Calculated properties

Formula  Space group  System  Functional  Remark  Result
C40 NbSi2  P6422, no. 181  (0001) surface plane, 8.8 Å thick film  RPBE  -  density of states within about 0.2 eV of the Fermi level 0.801 states/eV per atom
Li2AuAlAs2  R3m, no. 160  -  revPBE+D3(BJ)  -  density of states within about 0.2 eV of the Fermi level 0.104 states/eV per atom
orthorhombic PdSi  -  (100) surface plane, 5.6 Å thick film  DFT (PBEsol)  -  density of states within about 0.2 eV of the Fermi level 0.474 states/eV per atom
PtSn4-type IrSn4  -  (001) surface plane, 12.6 Å thick film  r2SCAN+SOC  -  density of states within about 0.2 eV of the Fermi level 0.515 states/eV per atom
ordered Zr0.5Ti0.5Si  Pmn21, no. 31  -  DFT (PBEsol)  -  density of states within about 0.2 eV of the Fermi level 0.292 states/eV per atom
MgO  -  film, in (0001) orientation,, ca. 11 Å thick, outermost magnesium exchanged for nickel  MS2  -  density of states within about 0.2 eV of the Fermi level 0.295 states/eV per atom; spin polarisation near the Fermi level -99.99 %; largest spin moment on one atom 1.633 μB
TaWGe2Si2  C2/m, no. 12  (100) surface plane, 12.3 Å thick film  DFT (PBE)  -  density of states within about 0.2 eV of the Fermi level 0.561 states/eV per atom
BaFe2S4  I4/m, no. 87  (100) surface plane, 7.3 Å thick film  r2SCAN+rVV10  doubtful  density of states within about 0.2 eV of the Fermi level 0.947 states/eV per atom
TiGeSi  C2/c  (001) surface, 6.5 Å film  DFT (PBEsol)  -  density of states within about 0.2 eV of the Fermi level 0.971 states/eV per atom
TaWSi4  Cmmm, no. 65  (010) surface plane, 16.0 Å thick film  DFT (PBEsol)  -  density of states within about 0.2 eV of the Fermi level 0.366 states/eV per atom
AgAl  R-3m, no. 166  (11-20) surface plane, 5.8 Å thick film  DFT (PBEsol)  -  density of states within about 0.2 eV of the Fermi level 0.322 states/eV per atom
NbH  -  film, in (001) orientation,, ~8 Å thick  optB88-vdW  -  density of states within about 0.2 eV of the Fermi level 0.789 states/eV per atom